Calculated properties

With r²SCAN, we obtain for orthorhombic GaAlNSb [Pmn2_1, No. 31] (remark: doubtful: it relaxed to a cell whose proportions differ from the given one's by over 8%) a minimum optical phonon frequency ω_min at the Γ point (imaginary modes negative) of 31.52 cm-1.
With GGA-PBEsol, we obtain for orthorhombic W2IrRh5 [Amm2, No. 38] a calculated energy gap of 0.00 eV.
With HSE06+BSE, we obtain for monoclinic ordered Rb0.25K0.5Na0.25Br [P2/m, No. 10] (-1.5% biaxial strain in the (001) plane) an index of refraction at 589 nm (excitons included) of 1.831.
With GGA-PBEsol, we obtain for orthorhombic Zr2W2C3 [Imm2, No. 44] (remark: without LO-TO splitting) a highest-frequency Γ mode without LO–TO splitting of 740 cm-1.
Calculations on trigonal Ag2GaTlO4 [P-3m1, No. 164] with GGA-PBEsol yield a density of states within about 0.2 eV of the Fermi energy of 0.219 states/eV per atom, a shear modulus (VRH average) of 25.98 GPa, an aggregate Young's modulus Y (VRH) of 72.85 GPa, a C11 of 152.4 GPa, a C12 of 82.50 GPa and a C13 of 92.09 GPa.
Calculations on AuCuHgGeS4 [I-4] with r²SCAN yield a minimum optical phonon frequency ω_min at the Γ point (imaginary modes negative) of -29.95 cm-1.
Calculations on tetragonal Y2ZnIn [P4/mmm, No. 123] with HISS (remark: without LO-TO splitting) yield a highest-frequency Γ mode without LO–TO splitting of 161 cm-1.
Calculations on tetragonal Cu2CdSiSe4 [I-42m, No. 121] with optB88-vdW yield a ΔEf of -0.37 eV atom⁻¹.
Calculations on Y6InSnC2 [Fm-3m] with LDA (remark: without LO-TO splitting) yield a highest-frequency Γ mode without LO–TO splitting of 500 cm-1.
With r²SCAN+SOC, we obtain for tetragonal Sc2Zr2CoNiZn2 [I4mm, No. 107] (at 4 GPa) a V/N of 16.5 A^3/atom.
With GGA-PBEsol, we obtain for cubic Co8N [Fm-3m, No. 225] a total magnetic moment per atom of 1.22 μB/atom.
Calculations on monoclinic VSn3S5Se3 [Pm, No. 6] with BEEF-vdW (remark: doubtful: it relaxed to a cell whose proportions differ from the given one's by over 8%) yield a V/N of 25.9 A^3/atom.
Calculations on Sr5CaAg4Zn2 [C2/m] with HSE12 yield a V/N of 30.3 A^3/atom.
With SCAN+rVV10, we obtain for zinc-blende CdS [F-43m, No. 216] (+6.75% shear strain between [001] and [110]) an E(ε) − E(0) of 9.185 meV per atom and a σ_shear of 1.696 GPa.
Calculations on tetragonal SrMgSb [I4/mmm, No. 139] (on the lattice of CaMgSb) with TM yield a density of states within about 0.2 eV of the Fermi energy of 0.289 states/eV per atom.
With r²SCAN+D3(BJ), we obtain for orthorhombic ordered GaAs0.8Sb0.2 [Imm2, No. 44] a calculated energy gap of 0.62 eV.
Calculations on trigonal ordered Ba0.5Sr0.5SeO4 [P-3m1, No. 164] with r²SCAN yield a V/N of 18.6 A^3/atom.
Calculations on monoclinic Ni2B [C2/m, No. 12] with LDA yield a density of states within about 0.2 eV of the Fermi energy of 0.460 states/eV per atom.
With HSE, we obtain for orthorhombic YAuAgAl [Imm2, No. 44] a calculated energy gap of 0.00 eV.
With MACE-MPA-0 (machine-learned potential), we obtain for rhombohedral NiSiO3 [R-3, No. 148] a minimum optical phonon frequency ω_min at the Γ point (imaginary modes negative) of 163.4 cm-1.
With r²SCAN, we obtain for hexagonal SrPdO3 [P6_3mc, No. 186] a minimum optical phonon frequency ω_min at the Γ point (imaginary modes negative) of -113.3 cm-1.
Calculations on monoclinic Cd4Hg2S3TeSe2 [Cm, No. 8] with r²SCAN yield a V/N of 28.2 A^3/atom.
With HSE06@PBE, we obtain for GaB2As2Sb [I-4m2] a calculated energy gap of 0.91 eV.
With WC, we obtain for tetragonal Mg3Y2Sc [P4/mmm, No. 123] a minimum optical phonon frequency ω_min at the Γ point (imaginary modes negative) of 93.78 cm-1.
With LDA, we obtain for Mg3PCl3 [Pm-3m] (remark: without LO-TO splitting) a highest-frequency Γ mode without LO–TO splitting of 348 cm-1.
With GGA-PBEsol, we obtain for tetragonal BaSr2Cu [P4mm, No. 99] a V/N of 38.8 A^3/atom.
Calculations on Mg2HgZn3O6 [P3m1] with SevenNet-l3i5 (machine-learned potential) yield a C44 of 27.62 GPa, a polycrystalline Poisson's ratio ν (Hill average) of 0.358, an aggregate compressional wave velocity VP of 5.272 km s⁻¹, a polycrystalline shear wave velocity of 2.481 km s⁻¹ and a ΘD (elastic) of 351.5 K.
Calculations on cubic BaPO3 [Fm-3m, No. 225] with HSE yield a ΔEf of -1.89 eV atom⁻¹.
With LDA, we obtain for monoclinic ordered Cd0.75Zn0.25S0.75Te0.25 [Pm, No. 6] a calculated smallest valence-to-conduction band gap at the same k-point of 0.637 eV.
With PBE0, we obtain for InGaS2 [C2/c] a calculated energy gap of 1.47 eV.
With LAK, we obtain for monoclinic Al3SbS4Se2 [Cm, No. 8] an electron effective mass of 1.49 m0.
With r²SCAN, we obtain for tetragonal Ni2CuIn [P4/mmm, No. 123] a density of states within about 0.2 eV of the Fermi energy of 0.349 states/eV per atom, a ⟨vF⟩ of 4.513 10⁵ m/s, a shear modulus (VRH average) of 69.29 GPa, an aggregate Young's modulus Y (VRH) of 181.9 GPa, a C11 of 226.4 GPa and a C12 of 118.5 GPa.